First-principles data

ordered InSb0.25As0.75 (P-43m)
functional: PET-OMat-S (machine-learned potential)
highest zone-center phonon frequency of the computed cell: 191.1 cm⁻¹
ΔE_mix vs. F-43m InAs and F-43m InSb: 13.87 meV per atom

ordered PdTe0.5Se1.5 (Pc), neutral selenium antisite on the tellurium site, 24-atom cell
functional: rev-vdW-DF2
average DOS within approximately ±0.4 eV of the Fermi level: 0.586 states/eV per atom